First-principles data

compound & space group & method & volume per atom [A^3/atom] \\
\hline
Ba2IrCuCd4 & Amm2 & GGA-PBEsol & 24.8 \\